Computed values

- H_i in amorphous InGaZnO₄ with a low mass density of 4.75 g/cm³, 168-atom sample no. 1: HISS (remark: a learned potential made the glass; not checked against measurements) E_CBM − ε(+1/-1) for the lowest-energy site at each q (hydride only at q = -1) -0.21 eV, energy separation E_C − E_T for the +1/-1 transition between the lowest-energy sites of the two charge states -0.03 eV